DFT results

We ran r²SCAN+D3(BJ) on a neutral S vacancy (site 5 of 7) in Ta2W2S7Te in P3m1 (36-atom cell, from the pure elements) and found that its formation energy is 3.10 eV.

We ran r2SCAN on a neutral hydrogen interstitial defect (H<sub>i</sub>) in TiAl<sub>5</sub> in No. 65 (supercell size: 36 atoms, chemical potential limit: Al-rich) and found that its formation energy is 0.50 eV.